Simulation summary

At the optB88-vdW//rev-vdW-DF2 level, MoH2Cp2 adsorbed on Mo(110) precovered with 4.6 H per nm² (1.75 nm² cell) (remark: the same calculation in rev-vdW-DF2 missed its lab check on clean surfaces; an adsorbate's ring lies on the surface, and has nearly left its metal; an adsorbed state may be short-lived; it may split as it lands) shows an adsorption energy difference from the bare surface (positive if weaker) of 0.16 eV. At the RPBE//rev-vdW-DF2 level, BH2 adsorbed on Ir(211) precovered with 1.6 acac per nm² (1.82 nm² cell, acac: acetylacetonate) (remark: the same calculation in rev-vdW-DF2 missed its lab check on clean surfaces; the layer rearranges into a lower form than its reference; an adsorbed state may be short-lived; the search may have missed a lower arrangement of the layer; the clean surface's cell may differ in width) shows an adsorption energy difference from the bare surface (positive if weaker) of 0.12 eV.